| Formula | Symmetry | Case | Theory | Remark | Result |
|---|---|---|---|---|---|
| CaMo6Te6 | P-6 | neutral Te interstitial, 26-atom cell, from the pure elements | DFT (r2SCAN) | - | energy of formation 2.2 eV |
| K2PbSn2Se4 | C2/m | (0 1 0) surface plane, film thickness 4.2 Å | hybrid DFT (HSE06) | - | surface energy γ 0.2 J/m^2 |
| SnGeSi4N8 | I-4 | neutral antisite silicon on the nitrogen sublattice (Si_{N}) (next to 2 Si), cell size N_atoms = 28 | AM05 | - | net spin magnetization integrated over the cell 0.979 μ_B; largest atomic spin magnetic moment 0.249 μ_B |
| TiTaIr2 | P4/mmm | - | vdW-DF-cx | - | mean density of states in a window of roughly ±0.4 eV centred on EF 0.614 states/eV per atom |
| Sc2Se | P-3m1 | - | DFT (r2SCAN) | - | unit cell dimension a 3.638 Å; lattice constant c 5.963 Å |
| Y2PdGa | Fm-3m | hafnium on the yttrium site (Hf_{Y}), 1 out of 16 | DFT-PBEsol | - | mean density of states in a window of roughly ±0.4 eV centred on EF 0.676 states/eV per atom |
| Ba3Fe3Si2TaO14 | P321 | - | r²SCAN+rVV10 | not the ground state | largest atomic spin magnetic moment 3.871 μ_B |
| SrZnSn2 | P21/m | (1 1 0) surface plane, film thickness 9.8 Å | hybrid DFT (HSE06) | doubtful: the cells may differ in a second way, such as a distortion that only some of them made, so their differences needn't come from the stated change | mean density of states in a window of roughly ±0.2 eV centred on EF 0.288 states/eV per atom |
| InCrS3 | Cmc21 | atomically thin sheet, 1 ML | rVV10 | - | E_form -0.6 eV per atom |
| TlTaSe3 | Pnma | (0 0 1) surface plane, film thickness 7.4 Å | hybrid DFT (HSE06) | - | calculated band gap 0.9 eV |
| Ru3Al2B2 | Cmmm | (1 0 0) surface plane, film thickness 6.0 Å | DFT (r2SCAN) | - | surface energy γ 2.7 J/m^2 |
| Au5Ag4 | I4/mmm | Cu substituting for Au (next to 4 Ag and 8 Au), 1 in 15 | r²SCAN+D3(BJ) | - | mean density of states in a window of roughly ±0.4 eV centred on EF 0.266 states/eV per atom |
| Au2BrI | Cmme | cobalt on the gold site (Co_{Au}) (6-fold site), 1 out of 16 | evGW@r²SCAN | - | calculated largest spacing between adjacent energy levels near the Fermi level 1.743 eV; calculated E_gap (HOMO-LUMO) 1.743 eV |
| Ca6Sb5P | P31m | - | hybrid DFT (HSE06) | doubtful: it includes the strain energy of another functional's geometry | E_form -1.0 eV per atom |
| Pd3AuZn | C2/c | - | SevenNet-0 (machine-learned potential) | - | wavenumber of the lowest-lying optical phonon at the Brillouin zone centre (negative if imaginary) 26.07 cm-1 |
| Na2Tl3Br5 | C2/m | (1 0 0) surface plane, film thickness 12.7 Å | HSE03 | - | CBM depth below vacuum 2.7 eV |